First-principles data

At the PBEsol ΔSCF on r2SCAN+rVV10 geometries level, an N atom (bonded to N) of intact adsorbed N2 on bare, unpassivated (110) RuAl (adsorbate coverage of 1.00 per nm²) (remark: not checked against measurements) shows a core-level N 1s binding-energy shift (relative to N bonded to N in gaseous N2, after adding the adsorbate-free surface's work function) of -6.46 eV.
At the PBEsol ΔSCF on r2SCAN+rVV10 geometries level, an N atom (bonded to H and 2 C, and to Si of the surface) of intact adsorbed HNMe2 on α-cristobalite SiO2(101) slab with a surface F density of 4.9 atoms/nm² (adsorbate coverage of 0.61 per nm²) (remark: not checked against measurements) shows a core-level N 1s binding-energy shift (relative to N bonded to H and 2 C in gaseous HNMe2) of 2.07 eV.
At the PBEsol ΔSCF on r2SCAN+rVV10 geometries level, an N atom (bonded to 2 H and C, and to Hf of the surface; donating 2 H bonds to F) of intact adsorbed aniline on fluorinated monoclinic HfO2(-111), with 18.3 F per nm² (coverage 0.76 per nm²) (remark: not checked against measurements; the surface is metastable, as it has a lower form; a bond of the surface opens) shows a core-level N 1s binding-energy shift (relative to N bonded to 2 H and C in gaseous aniline) of 1.42 eV.
According to HSE06 ΔSCF on r2SCAN+rVV10 geometries, an N atom (bonded to 2 C and Ti; one of 3 alike) of intact adsorbed Ti(NMe2)4 on amorphous Si3N4 (NH2: 4.3 nm⁻², NH: 4.3 nm⁻²) (adsorbate coverage of 0.86 per nm²) (remark: not checked against measurements; one small patch, and a learned potential made the glass; the surface is metastable, as it has a lower form; partly dissociated, with a bond stretched by over 18%; a bond of the surface opens) has a core-level N 1s binding-energy shift (relative to N bonded to 2 C and Ti in gaseous Ti(NMe2)4) of -0.48 eV.
At the HSE06 ΔSCF level, an N atom (bonded to 2 Si at 1.69 to 1.79 Å and 2 Al at 1.88 to 1.94 Å; 0.4 Å into the amorphous Si3N4 from the interface) in a stack of a-Al2O3/a-Si3N4 stack (remark: atoms' shifts narrowly missed their lab check; one small model of the interface) shows a core-level N 1s binding-energy shift (relative to the mean line inside the amorphous Si3N4) of 0.74 eV.
At the r2SCAN ΔSCF on r2SCAN+rVV10 geometries level, an N atom (in C2H6N; bonded to 2 C, and to Ti of the surface) of the adsorbed product of the step SiMe3(NMe2) → SiMe3* + NMe2* on bare anatase TiO2(101) (coverage 0.86 per nm²) (remark: not checked against measurements; the product may have lower forms) shows a core-level N 1s binding-energy shift (relative to N bonded to 2 C and Si in gaseous SiMe3(NMe2)) of -0.68 eV, an initial-state part of the N 1s shift (relative to N bonded to 2 C and Si in gaseous SiMe3(NMe2)) of 1.53 eV and a final-state (screening) part of the N 1s shift (relative to N bonded to 2 C and Si in gaseous SiMe3(NMe2)) of -2.21 eV.
At the r2SCAN ΔSCF on HSE06 geometries level, an N atom (bonded to 1 H at 1.02 Å and 3 Ga at 1.93 Å; 0.9 Å into the Al0.25Ga0.75N from the interface at the N face (000-1) of Al0.25Ga0.75N) in a stack of SiO2/Al0.25Ga0.75N (polar faces) (remark: atoms' shifts narrowly missed their lab check; one small model of the interface) shows a core-level N 1s binding-energy shift (relative to the mean line inside the Al0.25Ga0.75N) of 0.79 eV.
At the PBEsol ΔSCF on r2SCAN+rVV10 geometries level, an N atom (in C2H7N, which has no bond to the surface; bonded to H and 2 C) of reacted Sn(NMe2)4 (split into C6H20N3Sn (with H2 from the slab, with no bond to the surface) and C2H7N (with H from the slab, with no bond to the surface)) on TiN(111) covered by 2/3 ML O + 1/3 ML OH, both on the N sites that continue the bulk lattice (adsorbate coverage of 1.08 per nm²) (remark: not checked against measurements; an idealized termination; other products may be lower; the hole is probably overscreened in this small cell) shows a core-level N 1s binding-energy shift (relative to N bonded to 2 C and Sn in gaseous Sn(NMe2)4, after adding the adsorbate-free surface's work function) of -0.36 eV.
At the PBEsol ΔSCF on r2SCAN+rVV10 geometries level, an N atom (bonded to H and 2 Si, and to W of the surface) of intact adsorbed SiMe3(NHSiMe3) on pristine W(110) (adsorbate coverage of 0.88 per nm²) (remark: not checked against measurements; at best metastable, as a reacted form is lower) shows a core-level N 1s binding-energy shift (relative to N bonded to H and 2 Si in gaseous SiMe3(NHSiMe3), after adding the adsorbate-free surface's work function) of 0.28 eV.
According to r2SCAN ΔSCF on r2SCAN+rVV10 geometries, an N atom (in C6H18N3Si; bonded to 2 C and Si; accepting an H bond from O; one of 3 alike) of reacted SiH(NMe2)3 (split into C6H18N3Si (on O) and H (on Ga)) on InGaZnO4 (amorphous, 6.9 surface OH per nm²) (adsorbate coverage of 0.86 per nm²) (remark: not checked against measurements; one small patch, and a learned potential made the glass; the surface is metastable, as it has a lower form; other products may be lower) has a core-level N 1s binding-energy shift (relative to N bonded to 2 C and Si in gaseous SiH(NMe2)3) of -0.20 eV, an initial-state part of the N 1s shift (relative to N bonded to 2 C and Si in gaseous SiH(NMe2)3) of 0.83 eV and a final-state (screening) part of the N 1s shift (relative to N bonded to 2 C and Si in gaseous SiH(NMe2)3) of -1.03 eV.
At the r2SCAN ΔSCF on r2SCAN+rVV10 geometries level, an N atom (in C6H18HfN3; bonded to 2 C and Hf, and to Mo of the surface) of reacted Hf(NMe2)4 (split into C6H18HfN3 (on Mo and O) and C2H6N (on Mo)) on Mo(110) slab with a p(2×1) array of O adatoms in threefold-coordinated hollows (½ monolayer) (adsorbate coverage of 0.89 per nm²) (remark: not checked against measurements; other products may be lower) shows a core-level N 1s binding-energy shift (relative to N bonded to 2 C and Hf in gaseous Hf(NMe2)4, after adding the adsorbate-free surface's work function) of 0.36 eV, an initial-state part of the N 1s shift (relative to N bonded to 2 C and Hf in gaseous Hf(NMe2)4, after adding the adsorbate-free surface's work function) of 2.54 eV and a final-state (screening) part of the N 1s shift (relative to N bonded to 2 C and Hf in gaseous Hf(NMe2)4, after adding the adsorbate-free surface's work function) of -2.18 eV.
At the r2SCAN ΔSCF level, a boron substitutional on aluminum in wurtzite aluminium nitride [P63mc] (charge 0, atom: N with 4 Al at 1.87 to 1.88 Å, 3.1 Å from the defect) (remark: such values missed their lab check) shows a core-level N 1s binding-energy shift (relative to the perfect crystal) of -0.14 eV, an initial-state part of the N 1s shift (relative to the perfect crystal) of -0.21 eV and a final-state (screening) part of the N 1s shift (relative to the perfect crystal) of 0.07 eV.
According to r2SCAN ΔSCF, a vacancy on the oxygen sublattice adjacent to a nitrogen-on-oxygen antisite in sinoite (disilicon dinitride oxide) (charge +1, atom: N with 2 Si at 1.61 Å, part of the defect) (remark: such values missed their lab check) has a core-level N 1s binding-energy shift (relative to the perfect crystal) of -2.11 eV, an initial-state part of the N 1s shift (relative to the perfect crystal) of -1.78 eV and a final-state (screening) part of the N 1s shift (relative to the perfect crystal) of -0.33 eV.
According to r2SCAN ΔSCF, interstitial hydrogen adjacent to an oxygen substitutional on nitrogen in c-boron nitride (charge 0, atom: N with 4 B at 1.53 to 1.59 Å, 1.9 Å from the defect) (remark: such values missed their lab check) has a core-level N 1s binding-energy shift (relative to the perfect crystal) of -0.20 eV, an initial-state part of the N 1s shift (relative to the perfect crystal) of -0.18 eV and a final-state (screening) part of the N 1s shift (relative to the perfect crystal) of -0.02 eV.
According to r2SCAN ΔSCF on HSE06 geometries, an N atom (bonded to 1 H at 1.01 Å and 3 Ga at 1.96 to 1.97 Å; bonded to the added H; 1.3 Å into the GaN from the interface at the N face (000-1) of GaN) at interstitial H (charge +1; 2.3 Å into the GaN from the interface at the N face (000-1) of GaN) in a stack of Al2O3/GaN(0001) (remark: atoms' shifts narrowly missed their lab check; one small model of the interface; the glass has partly ordered) has a core-level N 1s binding-energy shift (relative to the same atom without the defect) of 1.18 eV.
According to HSE06 ΔSCF on r2SCAN geometries, a nitrogen self-interstitial adjacent to interstitial hydrogen in wurtzite gallium mononitride [P63mc] (charge 0, atom: N with 1 H at 1.03 Å, 1 N at 1.44 Å and 2 Ga at 1.91 Å, part of the defect) (remark: such values missed their lab check) has a core-level N 1s binding-energy shift (relative to the perfect crystal) of 1.63 eV.
At the r2SCAN ΔSCF level, interstitial oxygen adjacent to interstitial nitrogen in 4H-carborundum (4H polytype, charge -1, on the C site with 4 Si at 1.88 to 1.90 Å, atom: N with 1 C at 1.42 Å and 2 Si at 1.68 to 1.74 Å, part of the defect) (remark: such values missed their lab check) shows a core-level N 1s binding-energy shift (relative to N on C's site at charge +1) of -2.74 eV, an initial-state part of the N 1s shift (relative to N on C's site at charge +1) of -3.16 eV and a final-state (screening) part of the N 1s shift (relative to N on C's site at charge +1) of 0.42 eV.
According to r2SCAN ΔSCF on r2SCAN+rVV10 geometries, an N atom (bonded to N and C, and to Ir of the surface) of intact adsorbed benzotriazole on bare Ir(111) (coverage 0.98 per nm²) (remark: not checked against measurements) has a core-level N 1s binding-energy shift (relative to N bonded to N and C in gaseous benzotriazole, after adding the adsorbate-free surface's work function) of -0.94 eV, an initial-state part of the N 1s shift (relative to N bonded to N and C in gaseous benzotriazole, after adding the adsorbate-free surface's work function) of 2.62 eV and a final-state (screening) part of the N 1s shift (relative to N bonded to N and C in gaseous benzotriazole, after adding the adsorbate-free surface's work function) of -3.56 eV.
According to HSE06 ΔSCF, an N atom (bonded to 4 Ga at 1.89 to 2.17 Å; 1.9 Å from the defect's centre; 1.2 Å into the GaN from the interface at the Ga face (0001) of GaN) at a Ga dangling bond (backed by three N) (charge +1; 1.1 Å into the GaN from the interface at the Ga face (0001) of GaN) in a stack of SiO2/GaN (polar faces) (remark: atoms' shifts narrowly missed their lab check; one small model of the interface) has a core-level N 1s binding-energy shift (relative to the mean line inside the GaN without the defect) of 1.11 eV.
At the r2SCAN ΔSCF on r2SCAN+rVV10 geometries level, an N atom (bonded to 2 H and C, and to Al of the surface) of intact adsorbed tBuNH2 on Al2O3 (amorphous, 7.2 surface OH per nm²) (adsorbate coverage of 0.90 per nm²) (remark: not checked against measurements; one small patch, and a learned potential made the glass; the surface is metastable, as it has a lower form) shows a core-level N 1s binding-energy shift (relative to N bonded to 2 H and C in gaseous tBuNH2) of 1.15 eV, an initial-state part of the N 1s shift (relative to N bonded to 2 H and C in gaseous tBuNH2) of 2.27 eV and a final-state (screening) part of the N 1s shift (relative to N bonded to 2 H and C in gaseous tBuNH2) of -1.12 eV.
According to PBEsol ΔSCF on r2SCAN+rVV10 geometries, an N atom (bonded to 2 C and Hf, and to Ru of the surface; one of 3 alike) of intact adsorbed HfCp(NMe2)3 on pristine Ru(0001) (adsorbate coverage of 0.99 per nm²) (remark: not checked against measurements) has a core-level N 1s binding-energy shift (relative to N bonded to 2 C and Hf in gaseous HfCp(NMe2)3, after adding the adsorbate-free surface's work function) of 1.12 eV.
At the r2SCAN ΔSCF level, a nitrogen substitutional on oxygen adjacent to an arsenic substitutional on germanium in rutile germanium(IV) oxide [P42/mnm] (charge 0, atom: N with 1 As at 1.78 Å and 2 Ge at 1.85 to 1.86 Å, part of the defect) (remark: such values missed their lab check) shows a core-level N 1s binding-energy shift (relative to N on O's site at charge -1) of 0.98 eV, an initial-state part of the N 1s shift (relative to N on O's site at charge -1) of 1.02 eV and a final-state (screening) part of the N 1s shift (relative to N on O's site at charge -1) of -0.04 eV.
According to r2SCAN ΔSCF, an N atom (bonded to 5 Ti at 2.05 to 2.17 Å; 3.5 Å from the defect's centre; in the electrode's outer plane) at Al on Hf's site (3.1 Å into the amorphous HfO2 from the electrode's outer plane) in a stack of TiN(001)/a-HfO2/TiN(001) MIM structure with 5.2 added oxygen atoms per nm² (remark: atoms' shifts narrowly missed their lab check; one small model of the interface; the stack has a lower, rebuilt form; includes a wider rearrangement of the stack) has a core-level N 1s binding-energy shift (relative to the same atom without the defect) of -0.17 eV.
According to HSE06 ΔSCF, an N atom (bonded to 3 Si at 1.74 to 1.82 Å; 1.8 Å from the defect's centre; 1.8 Å into the amorphous Si3N4 from the interface at the N face (000-1) of Al0.25Ga0.75N) at a Si dangling bond (backed by three N) (charge 0; spin moment 1 μB; 1.0 Å into the amorphous Si3N4 from the interface at the N face (000-1) of Al0.25Ga0.75N) in a stack of Si3N4/Al0.25Ga0.75N (polar faces) (remark: atoms' shifts narrowly missed their lab check; one small model of the interface; the mean of any spin-split line; includes this model's interface dipole) has a core-level N 1s binding-energy shift (relative to the mean line inside the Al0.25Ga0.75N without the defect) of 0.42 eV.